crystal & symmetry & system & theory & remark & result \\
\hline
anatase TiO2 & I41/amd & Co on Ti's site, net spin 3 μB at charge 0 and 4 μB at charge -1, in a metastable form at charge 0 & HISS & the same atoms are lower as another defect & offset ΔQ of the potential energy curve minima for charge states 0 and -1 2.04 amu^½ Å; peak atomic displacement for the 0/-1 charge-state pair 0.19 Å \\
gas-phase dissociative ionization e⁻ + MgCp(SiH3) → Mg(SiH3) + Cp⁺ + 2 e⁻ & - & - & r²SCAN-D4//ωB97X-D3(BJ) & not checked against measurements & minimum energy thermochemically required for the reaction at 0 K 11.69 eV \\
TaP & I41md & free-standing 1.14 nm thick (001) film, 8 atomic layers, unlike faces with the top one Ta-terminated, with 9 Cl atoms/nm² adsorbed in an ordered layer on the top face, 300 K, current along the less conductive in-plane <100> axis & PBEsol + non-self-consistent spin-orbit coupling on rescaled r²SCAN geometries & not checked against measurements & ballistic Landauer conductance per width 3.72 G₀/nm; ballistic conductance per unit area 0.254 ×10¹⁵ S/m²; bulk-normalized ballistic conductance per area 7.11; conductivity normalised by its bulk value at the same constant τ 5.62 \\
m-hafnium(IV) oxide & - & pair made of a Zr dopant on a Hf site and a Mg dopant on a Hf site ($\mathrm{Zr_{Hf}}$–$\mathrm{Mg_{Hf}}$), charge -1, spin 1/2, about C1 symmetry, nucleus: Hf with 7 O at 2.04 to 2.23 Å, 2.23 Å from the atom with the most spin & PBEsol on HSE06 geometries & this charge is never the stable one & integrated spin magnetization in the atom's Voronoi volume -0.010 electrons \\
CuAl$_2$ (θ phase) (211) twin boundary with W on Al sites & - & solute on the Al site 3.3 Å away from the interface plane, boundary area of 0.74 nm² per solute atom & DFT (r2SCAN) & not checked against measurements & E$_{seg}$ relative to a substitutional site in bulk CuAl$_2$ (negative if bound) -0.24 eV \\
the gas-phase silylation HfF4 + SiHCl3 → Hf(SiCl3)F3 + HF & - & - & PW6B95-D3(BJ)//ωB97X-D3(BJ) & not checked against measurements; the saddle lies below the separated products & enthalpy of activation at 298 K (singlet pathway, from separated reactants) 191.9 kJ/mol \\
Si(100) 2×1 with both atoms of every dimer bearing one F & - & etch step (*Si)2(*SiF)SiF + F(g) → (*Si)2SiF2 + *SiF• (F• breaking the Si-Si dimer bond), simulation cell with a 1.18 nm² cross-section parallel to the surface & HSE06-D3(BJ)//r²SCAN+rVV10 with a CCSD(T) cluster correction & not checked against measurements & product energy with respect to the separated reactants -3.90 eV \\
amorphous 3:1:1 indium-gallium-zinc oxide & - & O atom (bonded to 2 In and 2 Ga at 1.84 to 2.64 Å), pristine structure from quench run 8 & HSE06 on r²SCAN geometries & such values missed their lab check; a learned potential made the glass & oxygen-17 quadrupolar coupling C_Q 4.88 MHz \\
beta-Ga$_2$O$_3$ (C2/m) containing 3.2×10²¹ tantalum atoms per cubic centimeter in place of 8.33% of its gallium atoms & - & periodic supercell, dopant charge state q = 0, site next to 6 O, undoped r2SCAN cell parameters, site point group m, SOC not included & LAK on r²SCAN geometries & not checked against measurements; dopant states pin the Fermi level, so the carrier count is an estimate & band velocity relative to the undoped band's (corrected for the array's band folding, conduction band, at the level that 0.5 electrons per dopant would reach) 0.95; spectral weight kept by the unfolded band (conduction band, at the level that 0.5 electrons per dopant would reach) 89 %; share of the band on Ta (conduction band, at the level that 0.5 electrons per dopant would reach) 6.2 %; share of the band on the replaced atom before doping (conduction band, at the level that 0.5 electrons per dopant would reach) 4.2 % \\
In/Al(100) (single adatom) & - & - & r²SCAN+rVV10 & - & closest Al separation at the energetically most favourable adsorption site 2.97 Å; z$_{ad}$ − z$_{top}$(clean) at the lowest-energy site 2.19 Å; absolute Hirshfeld spin moment of the adatom at its most stable site 0.00 Bohr magnetons \\
a Si vacancy with added H near the interface of Si4O5N2 on Si(001) & - & 1.0 Å into the Si from interface 1 & HISS & one site in one model; the passivant doesn't stay bonded at the defect; the defect moves or rebonds away from this site; the same calculation in HSE06 missed its lab check & +1/0 trap level above the silicon valence band edge 0.88 eV \\
CH3 adsorbed on Al-terminated RuAl(100) precovered with 2.5 Me-amd per nm² & - & 1.61 nm² cell, Me-amd: N,N'-dimethylacetamidinate & rev-vdW-DF2 & - & net QTAIM charge on the adsorbate -0.79 e; change in surface work function after adsorption 0.18 eV; highest-frequency harmonic mode of the adsorbate 3008 cm-1 \\